Calculated properties

crystal & space group & case & functional & remark & result \\
\hline
HfIrRuSi2 & I-4m2, no. 119 & - & HISS & - & second-order elastic constant C33 424.8 GPa; second-order elastic constant C44 99.30 GPa; Poisson's ratio (Voigt–Reuss–Hill average) 0.283; polycrystalline longitudinal elastic wave velocity v_l 5.846 km s⁻¹; polycrystalline shear wave velocity 3.213 km s⁻¹; Debye temperature (elastic) 431.8 K \\
RbK3Zn2Se4 & Cm & - & r2SCAN0+SOC & - & computed E_g 4.0 eV \\
Ba2O5Sc2 & P4/mmm, no. 123 & pressure: 9 GPa & DFT (PBEsol) & - & softest optical mode frequency at q = 0 (negative if unstable) 94.52 1/cm \\
N3Cl & Cmc21 & at 2 GPa & PET-OMAD-S+D3(BJ) (machine-learned potential) & doubtful: it relaxed to a cell whose proportions differ from the given one's by over 8% & average volume per atom 14 Å^3/atom \\